Within DFT-PBE, Co2PtPd (Pmmm) is found to have a magnetization M of 1.13 μB/atom. Experimentally, NiPt (disordered, Fm-3m) has a saturation moment per atom of 0.25 μB (disordered, vibrating sample magnetometer). Within DFT-PBE, NiPt (R-3m) is found to have a magnetization M of 0.52 μB/atom. Within DFT-PBEsol, the (100) surface of CaMn2Ge2 (I4/mmm) (5.9 Å film) is found to have a magnetization M of 1.00 μB/atom. Fe2CoMn(1 1 0) surface (P4/mmm) (3.9 Å thick) was studied in DFT-r2SCAN, where its magnetization M equals 2.81 μB/atom. Within DFT-PBEsol, dhcp Co(0001) surface (9.9 Å thick) is found to have a magnetization M of 1.64 μB/atom. Ir2Co3 (C2/m) was studied in DFT-PBEsol (remark: doubtful), where its magnetization M equals 0.99 μB/atom. MnNiAl(11-20) surface (P6_3/mmc) (6.2 Å thick) was studied in DFT (LDA), where its magnetization M equals 1.15 μB/atom. Within DFT (LDA), the (110) surface of Fe2NiNO (I4mm) (5.9 Å film) is found to have a magnetization M of 1.28 μB/atom. Within DFT-PBEsol, CoAgAl2(1 1 0) surface (P4/mmm) (8.1 Å thick) is found to have a magnetization M of 0.01 μB/atom. Within rev-vdW-DF2+U, GdPt3 (Pm-3m) is found to have a magnetization M of 1.76 μB/atom. Within PW91, a (0001) film of Fe3Co2 (≈8-Å-thick layer, film plane {111} in the underlying cubic frame, outermost Co exchanged for Pd) is found to have a magnetization M of 2.06 μB/atom. Within DFT-PBEsol, Mn5Pt3Ni4 (Pm) (remark: not the ground state) is found to have a magnetization M of 1.54 μB/atom. FeCoB(0 1 0) surface (Ima2) (5.0 Å thick) was studied in DFT-PBE, where its magnetization M equals 1.11 μB/atom. A sheet of CdMnCl4 was studied in PBE+U, where its magnetization M equals 0.83 μB/atom. Within DFT-PBEsol, CoPtNi (P3m1) is found to have a magnetization M of 0.89 μB/atom. La2NiS4(1 0 0) surface (I4/mmm) (7.0 Å thick) was studied in DFT-PBE, where its magnetization M equals 0.14 μB/atom. HfVSe4(0 0 1) surface (P2_1/c) (8.9 Å thick) was studied in DFT-PBEsol, where its magnetization M equals 0.17 μB/atom. hübnerite (MnWO4) was studied in DFT-PBEsol, where its magnetization M equals 0.83 μB/atom. Ce2IrFeSi2 (P-4m2) was studied in DFT-PBEsol, where its magnetization M equals 0.23 μB/atom. Within DFT-r2SCAN, FeGa(1 1 0) surface (Pm-3m) (6.1 Å thick) is found to have a magnetization M of 1.35 μB/atom. YNi5 (P6/mmm) was studied in DFT-PBE, where its magnetization M equals 0.16 μB/atom. Within WC, a (010) film of CoFe (≈12-Å-thick layer, film plane {110} in the underlying cubic frame, outermost Fe exchanged for W) is found to have a magnetization M of 1.39 μB/atom. When Fe0.2Co0.8 (alloy) is measured, the saturation moment per atom is 1.95 μB. Within revPBE, FeCo4 (I4/mmm) is found to have a magnetization M of 1.80 μB/atom. The (110) surface of Fe2CoNi (P4/mmm) (4.0 Å film) was studied in DFT-PBE, where its magnetization M equals 2.05 μB/atom. Within DFT-r2SCAN, CoPd(10-10) surface (P-3m1) (6.8 Å thick) is found to have a magnetization M of 1.13 μB/atom. A (100) film of Fe2Ni3 (≈7-Å-thick layer, film plane {211} in the underlying cubic frame, outermost Ni exchanged for Pt) was studied in DFT-PBE, where its magnetization M equals 1.50 μB/atom. Within DFT-PBEsol, Al2MnCu (P4/mmm) is found to have a magnetization M of 0.55 μB/atom. Within DFT-PBEsol, Fe3NiSi2(0 1 0) surface (Amm2) (5.8 Å thick) is found to have a magnetization M of 1.00 μB/atom. Within DFT-PBEsol, MnAu2(0 0 1) surface (I4/mmm) (17.2 Å thick) is found to have a magnetization M of 1.37 μB/atom. MnSiSb2(11-20) surface (P3m1) (8.1 Å thick) was studied in DFT-PBEsol, where its magnetization M equals 0.75 μB/atom. Within DFT-PBE, monoclinic Cr3Se4(0 0 1) surface (C2/m) (17.2 Å thick) is found to have a magnetization M of 1.43 μB/atom. Within DFT-PBEsol, MnZnF2Cl2 (Cmmm) is found to have a magnetization M of 0.83 μB/atom.